When Ir on Ga's site in InGaZnO4 [P2/m] (Ga and Zn ordered in rows, charge +1, spin 1/2, about Cs symmetry, nucleus: Ga with 5 O at 1.89 to 2.23 Å, 3.16 Å from the atom with the most spin) is calculated with r2SCAN on HSE06 geometries, the e²qQ/h for ⁶⁹Ga is 9.29 MHz and the net unpaired spin inside the atomic Voronoi polyhedron is -0.002 electrons.